DFT results

Calculations on the (100) Ba3Sr2Sn4O13 surface (Cmcm) with the study of adsorption in HSE06 (starting from r2SCAN+rVV10's structures) yield a ΔE_ads(CO) at the HSE06 level of -0.45 eV. With the study of adsorption in HSE06 (starting from r2SCAN's structures), we obtain for the (010) AgScHfSe4 surface (Pm) a ΔE_ads(CO) at the HSE06 level of -0.52 eV. Calculations on the (010) MgZnF4 surface (Cmmm) with the study of adsorption in HSE06 (starting from r2SCAN's structures) yield a ΔE_ads(CO) at the HSE06 level of -0.36 eV. Calculations on the (10-14) surface of MgTiN2 (R-3m) (slab: large) with the study of adsorption in HSE06 (starting from r2SCAN+rVV10's structures) yield a ΔE_ads(CO) at the HSE06 level of -0.23 eV. With the study of adsorption in HSE06 (starting from r2SCAN's structures), we obtain for the (001) KLi2P surface (Pmmn) (slab: large) a ΔE_ads(CO) at the HSE06 level of -0.32 eV. Calculations on the (10-3) surface of Ni5OF8 (P-1) (slab: large) with the study of adsorption in HSE06 (starting from r2SCAN's structures) yield a ΔE_ads(CO) at the HSE06 level of -0.77 eV. With the study of adsorption in HSE06 (starting from r2SCAN's structures), we obtain for the (111) CdSc2Se4 surface (Fd-3m) (slab: large) a ΔE_ads(CO) at the HSE06 level of -0.65 eV. With the study of adsorption in HSE06 (starting from r2SCAN's structures), we obtain for the (110) TmLuCl6 surface (C2/c) a ΔE_ads(CO) at the HSE06 level of -0.42 eV. With the study of adsorption in HSE06 (starting from r2SCAN+rVV10's structures), we obtain for the (102) Ac2MgHfTe6 surface (P21/c) a ΔE_ads(CO) at the HSE06 level of -0.75 eV. Calculations on the (110) GeSe2 surface (Fdd2) with the study of adsorption in HSE06 (starting from r2SCAN+rVV10's structures) yield a ΔE_ads(CO) at the HSE06 level of -0.03 eV. With the study of adsorption in HSE06 (starting from r2SCAN's structures), we obtain for the (10-10) surface of Cu2Zn3SiS6 (P31m) (slab: large) a ΔE_ads(CO) at the HSE06 level of -0.47 eV. With the study of adsorption in HSE06 (starting from r2SCAN's structures), we obtain for the (110) YAgHfSe4 surface (P4122) (slab: large) a ΔE_ads(CO) at the HSE06 level of -0.61 eV. With the study of adsorption in HSE06 (starting from r2SCAN's structures), we obtain for the (100) BeTe surface (P42/mnm) a ΔE_ads(CO) at the HSE06 level of -0.59 eV. Calculations on the (001) surface of Ni2PdGe2 (P4/nmm) with the study of adsorption in HSE06 (starting from r2SCAN's structures) yield a ΔE_ads(CO) at the HSE06 level of -0.02 eV. Calculations on the (101) surface of AgZn2AlS4 (I-42m) (slab: large) with the study of adsorption in HSE06 (starting from r2SCAN's structures) yield a ΔE_ads(CO) at the HSE06 level of -0.45 eV. Calculations on the (130) BaHfSe3 surface (Cmcm) with the study of adsorption in HSE06 (starting from r2SCAN+rVV10's structures) yield a ΔE_ads(CO) at the HSE06 level of -0.63 eV. With the study of adsorption in HSE06 (starting from r2SCAN's structures), we obtain for the (01-12) delafossite CuRhO2 surface a ΔE_ads(CO) at the HSE06 level of -1.67 eV, a ΔE_ads(H2O) at the HSE06 level of -1.03 eV and an adsorption energy of CO relative to that of H2O at the HSE06 level of -0.64 eV. With the study of adsorption in HSE06 (starting from r2SCAN's structures), we obtain for the (01-12) Ba3Nb2VO9 surface (P-3m1) (slab: large) a ΔE_ads(CO) at the HSE06 level of -0.86 eV. Calculations on the (001) Ag10GaAl5F28 surface (P4/m) (slab: large) with the study of adsorption in HSE06 (starting from r2SCAN+rVV10's structures) (remark: on one of two sides that nearly tie) yield a ΔE_ads(CO) at the HSE06 level of -0.73 eV. With the study of adsorption in HSE06 (starting from r2SCAN's structures), we obtain for the (100) surface of LiCuZnGeS4 (I-4) (slab: large) a ΔE_ads(CO) at the HSE06 level of -0.70 eV. With the study of adsorption in HSE06 (starting from r2SCAN's structures), we obtain for the (010) Ba5SrIn4O12 surface (Cmmm) (slab: large) a ΔE_ads(CO) at the HSE06 level of -0.63 eV. With the study of adsorption in HSE06 (starting from r2SCAN's structures), we obtain for the (112) CdZnS2 surface (P-4m2) a ΔE_ads(CO) at the HSE06 level of -0.23 eV. Calculations on the (100) BaAgCuSiSe4 surface (I-4) (slab: large) with the study of adsorption in HSE06 (starting from r2SCAN's structures) yield a ΔE_ads(CO) at the HSE06 level of -0.34 eV. With the study of adsorption in HSE06 (starting from r2SCAN's structures), we obtain for the (410) BaAgCuSe2 surface (Pnma) (slab: large) a ΔE_ads(CO) at the HSE06 level of -0.49 eV. Calculations on the (110) Ag2ZnTiS4 surface (I-4) (slab: large) with the study of adsorption in HSE06 (starting from r2SCAN's structures) yield a ΔE_ads(CO) at the HSE06 level of -0.31 eV. With the study of adsorption in HSE06 (starting from r2SCAN+rVV10's structures), we obtain for the (10-10) surface of Zn2Mo3O8 (P63mc) (slab: large) a ΔE_ads(CO) at the HSE06 level of -0.47 eV. Calculations on the (110) AgCuZnSiS4 surface (I-4) (slab: large) with the study of adsorption in HSE06 (starting from r2SCAN's structures) yield a ΔE_ads(CO) at the HSE06 level of -0.63 eV. With the study of adsorption in HSE06 (starting from r2SCAN+rVV10's structures), we obtain for the (20-1) PdSiSe3 surface (C2/m) a ΔE_ads(CO) at the HSE06 level of 0.02 eV. Calculations on the (110) NiPtP4 surface (P-1) (slab: large) with the study of adsorption in HSE06 (starting from r2SCAN+D4's structures) yield a ΔE_ads(CO) at the HSE06 level of -0.64 eV.